clean Co(0001), surface Co atom (bonded to 9 Co, and to O of the adsorbate; 0.1 Å above the adsorbate-free surface's top heavy atom) beside intact adsorbed tricarbonyl(1,3-cyclohexadiene)ruthenium, θ = 1.19 nm⁻² by r²SCAN ΔSCF on r²SCAN+rVV10 geometries (remark: its lab check passed, but had no case like this; about the mean of a spin-split line) => core-level Co 2p3/2 binding-energy shift (relative to the substrate's own line) -0.17 eV, initial-state part of the Co 2p3/2 shift (relative to the substrate's own line) -0.17 eV, final-state (screening) part of the Co 2p3/2 shift (relative to the substrate's own line) 0.00 eV